DFT results

[r2SCAN] 2H-WSe2, O(Se)-V(W), 2H structure with measured lattice constants, Cs-symmetric defect in charge state 0 (remark: the ground state's spin is unsure): ⟨d(O–W)⟩ over 2 W neighbors of the defect O = 1.953 Å, total spin moment m_spin = 2 μB